Formula  Case  Theory  Result
product complex of the gas-phase protolysis Co(Me-amd)2 + HI → Co(Me-amd)I + HMe-amd  quartet; HMe-amd: N,N'-dimethylacetamidine, Me-amd: N,N'-dimethylacetamidinate  ωB97X-D3(BJ)  entropy with respect to the infinitely separated reactants (298 K, 1 bar) -139.9 J/(mol K); Σq_Hirshfeld (atoms of reactant 1) 0.24 e; integrated spin density on the atoms of reactant 1 2.91
product complex of the gas-phase reaction Hf(CH3)2Cp2 + Si(OH)3(Si(OH)3) → Hf(Si(OH)3)(CH3)Cp2 + Si(OH)3(CH3)  singlet; second reactant: a molecular model of an oxygen vacancy, which is an Si-Si bond; surface modeled: silica  ωB97X-D3(BJ)  entropy with respect to the infinitely separated reactants (298 K, 1 bar) -198.7 J/(mol K); Σq_Hirshfeld (atoms of reactant 1) 0.19 e
pre-reactive complex for the protonolysis reaction SiF₂(OH)₂ + H₂O → SiF(OH)₃ + HF in the gas phase  spin singlet  ωB97X-D3(BJ)  entropy with respect to the infinitely separated reactants (298 K, 1 bar) -133.7 J/(mol K); Σq_Hirshfeld (atoms of reactant 1) -0.07 e
product complex of the gas-phase ligand exchange Ir(Me-amd)(CO)2 + Zn(C2H5)2 → Ir(C2H5)(CO)2 + Zn(Me-amd)(C2H5)  singlet; Me-amd: N,N'-dimethylacetamidinate  ωB97X-D3(BJ)  entropy with respect to the infinitely separated reactants (298 K, 1 bar) -208.3 J/(mol K); iridium–zinc interatomic distance for the additional bond joining the reactants 2.51 Å; Mayer bond order of the additional Ir–Zn bond between the two reactants 0.44; Σq_Hirshfeld (atoms of reactant 1) 0.00 e
reactant complex of the gas-phase protolysis Cu(P(CH3)3)(acac) + HCOOH → Cu(P(CH3)3)(HCOO) + Hacac  singlet; Hacac: acetylacetone (enol), acac: acetylacetonate  ωB97X-D3(BJ)  entropy with respect to the infinitely separated reactants (298 K, 1 bar) -172.1 J/(mol K); Σq_Hirshfeld (atoms of reactant 1) 0.10 e
reactant complex of the gas-phase ligand exchange Ta(N(CH3)2)5 + AlH(CH3)2 → TaH(N(CH3)2)4 + Al(N(CH3)2)(CH3)2  spin singlet  ωB97X-D3(BJ)  entropy with respect to the infinitely separated reactants (298 K, 1 bar) -234.8 J/(mol K); tantalum–carbon interatomic distance for the additional bond joining the reactants 2.59 Å; Mayer bond order of the additional Ta–C bond between the two reactants 0.48; Σq_Hirshfeld (atoms of reactant 1) 0.19 e
the reactant complex of the gas-phase protolysis Ta(CH3)2Cl3 + HCl → Ta(CH3)Cl4 + CH4  singlet  ωB97X-D3(BJ)  entropy with respect to the infinitely separated reactants (298 K, 1 bar) -114.9 J/(mol K); Σq_Hirshfeld (atoms of reactant 1) 0.02 e
pre-reactive complex for the protonolysis reaction RhF₆ + CH₃OH → Rh(CH₃O)F₅ + HF in the gas phase  quartet state  ωB97X-D3(BJ)  entropy with respect to the infinitely separated reactants (298 K, 1 bar) -120.5 J/(mol K); Σq_Hirshfeld (atoms of reactant 1) -0.42 e; integrated spin density on the atoms of reactant 1 2.00
reactant complex of the gas-phase protolysis Sc(acac)3 + HCl → Sc(acac)2Cl + Hacac  singlet; Hacac: acetylacetone (enol), acac: acetylacetonate  ωB97X-D3(BJ)  entropy with respect to the infinitely separated reactants (298 K, 1 bar) -130.1 J/(mol K); Σq_Hirshfeld (atoms of reactant 1) 0.07 e
the reactant complex of the gas-phase protolysis WO(OH)3F + H2O → WO(OH)4 + HF  singlet  ωB97X-D3(BJ)  entropy with respect to the infinitely separated reactants (298 K, 1 bar) -138.1 J/(mol K); Σq_Hirshfeld (atoms of reactant 1) -0.18 e
intermediate formed when CuI undergoes gas-phase ligand exchange with BCl₃ to yield CuCl and BCl₂I  S = 0, new bonds formed and old bonds not yet broken  ωB97X-D3(BJ)  entropy with respect to the infinitely separated reactants (298 K, 1 bar) -134.9 J/(mol K); Σq_Hirshfeld (atoms of reactant 1) 0.30 e
pre-reactive complex for the protonolysis reaction Ta(CH₃O)(CH₃)₃Cl + CH₃OH → Ta(CH₃O)₂(CH₃)₃ + HCl in the gas phase  spin singlet  ωB97X-D3(BJ)  entropy with respect to the infinitely separated reactants (298 K, 1 bar) -161.8 J/(mol K); Σq_Hirshfeld (atoms of reactant 1) -0.16 e